First-principles data

* clean Si(001)-2×1, reaction PH2C(CH3)3(g) → PHC(CH3)3* + H* (dissociative adsorption) at the two atoms of one dimer (bare Si and bare Si), 2.36 nm² cell: RPBE//r²SCAN+rVV10 (remark: r2SCAN+rVV10 missed its lab check on barriers) forward reaction barrier from the adsorbed state 0.58 eV, energy of the transition state above the separated reactants -0.16 eV, E_a,rev 1.20 eV